Calculations on gamma-TiAl with RPBE yield a ρλ figure of merit for basal-plane transport of 8.406 10⁻¹⁶ Ω m² and an out-of-plane (c-axis) ρλ product of 10.93 10⁻¹⁶ Ω m².
Calculations on Li (Im-3m) (-2.25% biaxial strain in the (111) plane) with DFT-PBE yield a ρλ figure of merit for basal-plane transport of 9.148 10⁻¹⁶ Ω m² and an out-of-plane (c-axis) ρλ product of 9.303 10⁻¹⁶ Ω m².
With DFT-r2SCAN, we obtain for trigonal TiW2 (P-3m1) a ρλ figure of merit for basal-plane transport of 7.049 10⁻¹⁶ Ω m² and an out-of-plane (c-axis) ρλ product of 7.675 10⁻¹⁶ Ω m².
With DFT-PBEsol, we obtain for hexagonal close-packed Ti a ρλ figure of merit for basal-plane transport of 12.39 10⁻¹⁶ Ω m² and an out-of-plane (c-axis) ρλ product of 9.872 10⁻¹⁶ Ω m².
With DFT-PBEsol, we obtain for fluorite-type LaH2 (Fm-3m) (+1% isotropic strain within the (001) plane) a ρλ figure of merit for basal-plane transport of 17.18 10⁻¹⁶ Ω m², an out-of-plane (c-axis) ρλ product of 16.37 10⁻¹⁶ Ω m², an elastic strain energy of 0.791 meV per atom and a mean biaxial stress (tension positive) of 0.858 GPa.
Calculations on tetragonal Pt2Si (I4/mmm) ((001) plane strained biaxially by +3%, remaining dimensions unchanged) with DFT-r2SCAN yield a ρλ figure of merit for basal-plane transport of 17.05 10⁻¹⁶ Ω m², an out-of-plane (c-axis) ρλ product of 6.657 10⁻¹⁶ Ω m², an elastic strain energy of 43.39 meV per atom and a mean biaxial stress (tension positive) of 13.74 GPa.
Calculations on dhcp Ag with DFT-r2SCAN yield a ρλ figure of merit for basal-plane transport of 8.552 10⁻¹⁶ Ω m² and an out-of-plane (c-axis) ρλ product of 8.770 10⁻¹⁶ Ω m².
Calculations on CaF2-type CoSi2 (-3% uniaxial strain parallel to [001]) with DFT-r2SCAN yield a ρλ figure of merit for basal-plane transport of 8.957 10⁻¹⁶ Ω m², an out-of-plane (c-axis) ρλ product of 9.938 10⁻¹⁶ Ω m², an elastic strain energy of 5.504 meV per atom and a σ (uniaxial, tension positive) of -4.933 GPa.
With DFT-PBEsol, we obtain for hexagonal IrAg (P-6m2) (in the unit cell of IrCu) a ρλ figure of merit for basal-plane transport of 6.244 10⁻¹⁶ Ω m² and an out-of-plane (c-axis) ρλ product of 5.445 10⁻¹⁶ Ω m².
Calculations on hexagonal NbB2 with DFT-r2SCAN yield a ρλ figure of merit for basal-plane transport of 6.129 10⁻¹⁶ Ω m² and an out-of-plane (c-axis) ρλ product of 5.844 10⁻¹⁶ Ω m².
Calculations on tetragonal TiRhAl2 (P4/mmm) with DFT-PBE yield a ρλ figure of merit for basal-plane transport of 8.850 10⁻¹⁶ Ω m² and an out-of-plane (c-axis) ρλ product of 15.61 10⁻¹⁶ Ω m².
With DFT-PBEsol, we obtain for D022 TiAl3 (+1.6% strain along the [001] axis, no transverse cell relaxation) a ρλ figure of merit for basal-plane transport of 14.03 10⁻¹⁶ Ω m², an out-of-plane (c-axis) ρλ product of 15.71 10⁻¹⁶ Ω m², an elastic strain energy of 2.715 meV per atom and a σ (uniaxial, tension positive) of 3.582 GPa.
Calculations on AlB2-type ScB2 (P6/mmm) with DFT-PBEsol yield a ρλ figure of merit for basal-plane transport of 9.091 10⁻¹⁶ Ω m² and an out-of-plane (c-axis) ρλ product of 10.90 10⁻¹⁶ Ω m².
Calculations on tetragonal CsO2 with DFT-PBEsol yield a ρλ figure of merit for basal-plane transport of 22.96 10⁻¹⁶ Ω m² and an out-of-plane (c-axis) ρλ product of 8.047 10⁻¹⁶ Ω m².
With DFT-PBEsol, we obtain for trigonal TaSi2C3 (P3m1) a ρλ figure of merit for basal-plane transport of 22.97 10⁻¹⁶ Ω m², an out-of-plane (c-axis) ρλ product of 14.19 10⁻¹⁶ Ω m², a Poisson's ratio (Voigt–Reuss–Hill average) of 0.296, a longitudinal sound velocity v_l (polycrystalline) of 7.292 km/s, a shear sound speed (polycrystalline) of 3.921 km/s and an elastic Debye temperature θ_D of 576.6 K.
With DFT-PBEsol, we obtain for hexagonal Mo2AsP (P-6m2) (in the unit cell of Ta2AsP) a ρλ figure of merit for basal-plane transport of 13.51 10⁻¹⁶ Ω m² and an out-of-plane (c-axis) ρλ product of 9.304 10⁻¹⁶ Ω m².